## tetragonal PdAuIn4 (P4/mmm, no. 123)
r2SCAN-L results
DOS within ~0.4 eV of E_F: 0.374 states/eV per atom

## Au6AgIn2 (P42/mnm), (100) surface, 13.3 Å film
HSE06 results
work function Φ: 4.5 eV

## hexagonal YbMgSn (10-10) (P-62m, no. 189), t_film = 19.5 Å
TASK results
work function Φ: 2.9 eV

## orthorhombic HfTa5Mn6 (Cmmm, no. 65)
optPBE-vdW results
remark: doubtful: it includes the strain energy of another functional's geometry
ΔE_f: -0.3 eV/atom

## diamond cubic silicon (311) (Fd-3m, no. 227), d_slab = 6.6 Å, hydrogen termination
LAK results
IP: 5.5 eV

## HgGa2Se2 (C2/m)
r²SCAN results
remark: doubtful
effective mass of electrons: 0.28 m₀

## TaRu5Si4, thin film exposing the (101) face, ~9 Å thick, indexed on the ordered crystal's axes
HSE06 results
DOS within ~0.2 eV of E_F: 0.260 states/eV per atom

## Cd5S3Se2 (Immm), (100) surface, 3.9 Å film
PET-MAD-S 1.6 (machine-learned potential) results
surface energy per unit area: 0.4 J m-2

## indium(III) chloride, substitutional Ti on the In site in a sheet, substituted fraction x = 1/8
PBEsol results
IP: 5.2 eV

## tetragonal erbium orthovanadate (I41/a, no. 88)
HSE06 results
largest on-site spin moment: 2.958 μB

## monoclinic CaGe2O5, substitutional Mg on the Ge site (4-fold site), 12.5% Mg-doped
r²SCAN results
total magnetization of the cell: 2 μB
largest on-site spin moment: 0.506 μB

## cubic Mg6Ga2N (Fm-3m, no. 225)
r²SCAN results
volume per atom: 18 Å^3/atom